* CoPt5Ni4 [P4/mmm]: DFT-r2SCAN mean atomic volume 13 Å³ per atom
* SrIn₂Bi(100) surface [Pmmn, orthorhombic], 9.7 Å film: MS0 density of states N(E) averaged over approximately EF ± 0.2 eV 0.338 states/eV per atom
* PdNi₃In₆ [P3m1, trigonal]: SevenNet-0 (machine-learned potential) (remark: without LO-TO splitting) maximum zone-center phonon frequency (no LO-TO splitting) 187 cm-1
* CaYAuGe(110) surface [F4̄3m, cubic], 5.0 Å film: DFT-HSE06 ionisation energy 3.4 eV
* TaW₃Mo₂N₆ [P3m1, trigonal], Cr atom occupying a Mo lattice site (Cr_Mo) (site 1 of 2), 25% Cr: GAM density of states N(E) averaged over approximately EF ± 0.4 eV 0.623 states/eV per atom, spin polarization near the Fermi level 3.93 %, total spin moment ms of the cell 2.381 Bohr magnetons, largest atomic spin magnetic moment 2.305 Bohr magnetons
* HfS₂(001) surface [Fd3̄m, cubic], 5.1 Å film: r²SCAN+D3(BJ) E_surf 0.7 J/m²
* ordered Hg₀.₅Zn₀.₅Te(110) surface [I4̄2d, tetragonal], 11.1 Å film: DFT-HSE06 mean nearest-neighbour (NN) spacing 2.671 Å, slab thickness between the outermost nuclei 9.564 Å, shortest interatomic distance 2.593 Å
* HfTi₂SiC₄(112̄0) surface [P3m1, trigonal], 6.7 Å film: HISS E_vac − E_CBM 2.7 eV
* RbFeMo₂O₈ [P3̄, trigonal]: DFT-PBEsol (remark: not the ground state) net spin moment 0.4 Bohr magnetons per atom
* Cd₂Zn₄S₃Se₃ [Pmm2, orthorhombic], Bi atom occupying a Se lattice site (Bi_Se) (site 2 of 3), 1 in 6: PBEsol+D3 (remark: doubtful: it includes the strain energy of another functional's geometry) ΔE_sub 2.9 eV
* Nb₅Se₄ [I4/m, tetragonal], Zn atom occupying a Nb lattice site (Zn_Nb) (7-fold site), 1 in 15: DFT-r2SCAN ΔE_sub 1.2 eV
* Y5Ag [P4/mmm], (101) surface, 13.6 Å film: SevenNet-0 (machine-learned potential) E_surf 0.7 J/m²
* Ag₃Sn [P6₃/mmc, hexagonal]: DFT-r2SCAN density of states N(E) averaged over approximately EF ± 0.2 eV 0.258 states/eV per atom
* tetragonal NaAlH₄(101) surface, 9.0 Å film: DFT-r2SCAN E_surf 0.2 J/m²
* La₂MnRh₄B₄ [C2/m, monoclinic]: DFT-PBEsol mean atomic volume 14 Å³ per atom
* TiTaWAl [F4̄3m, cubic]: rMS-RPBEl (remark: doubtful) density of states N(E) averaged over approximately EF ± 0.2 eV 0.321 states/eV per atom